First-principles data

formula & symmetry & case & functional & result \\
\hline
rhombohedral Cd₄Zn₃S₅Te₂ & #160 & pressure: 1.5 GPa & Stillinger-Weber (force field) & lowest optical phonon at the zone centre (negative if imaginary) 31.02 cm⁻¹ \\
C15 NbCo2 & Fd-3m & +3% biaxial strain in the (001) plane & MACE-MPA-0 (machine-learned potential) & lowest optical phonon at the zone centre (negative if imaginary) 65.75 cm⁻¹ \\
trigonal PdAuIn₂ & #164 & (0001) in-plane biaxial strain of +1.5% & DFT-PBEsol & lowest optical phonon at the zone centre (negative if imaginary) 86.75 cm⁻¹ \\
La2GaCoO6 & R-3 & on the lattice of La2InGaO6 & DFT-HSE06 & lowest optical phonon at the zone centre (negative if imaginary) -630.7 cm⁻¹ \\
CaTi2Pt2 & I4/mmm & on the lattice of CaZr2Pt2 & HSEsol & lowest optical phonon at the zone centre (negative if imaginary) 93.89 cm⁻¹ \\
tetragonal ScZrTaO₆ & #102 & (001) in-plane biaxial strain of +2.4% & DFT-PBEsol & lowest optical phonon at the zone centre (negative if imaginary) 53.45 cm⁻¹ \\
KAg2VO4 & I-42m & - & SevenNet-l3i5 (machine-learned potential) & lowest optical phonon at the zone centre (negative if imaginary) -30.94 cm⁻¹ \\
tetragonal YPt₂Cu & #123 & in the YPt₂Pd lattice & DFT-r2SCAN & lowest optical phonon at the zone centre (negative if imaginary) 43.71 cm⁻¹; resistivity from phonons at 300 K (in the basal plane) 12.71 μΩ cm; resistivity from phonons at 300 K (along c) 10.21 μΩ cm; electron-phonon coupling constant λ 0.179; electrons' mean free path at 300 K 23.85 nm \\